DFT results

With r2SCAN+SOC, we obtain for a (100)-oriented surface of Zr2IrPtSi2 (Pmn2_1, No. 31) (7.8 Å film) a mean density of states in a window of roughly ±0.2 eV centred on EF of 0.655 states/eV per atom.
With vdW-DF, we obtain for a (11-20)-oriented surface of Ge2Si7C (R3m, No. 160) (5.6 Å film) a mean density of states in a window of roughly ±0.2 eV centred on EF of 0.342 states/eV per atom.
Calculations on La4Sn2O (I4/mmm, No. 139) with r2SCAN yield a mean density of states in a window of roughly ±0.2 eV centred on EF of 1.148 states/eV per atom.
With r2SCAN, we obtain for the (010) surface of Zr2ZnSi (Amm2) (3.8 Å film) a mean density of states in a window of roughly ±0.2 eV centred on EF of 0.850 states/eV per atom.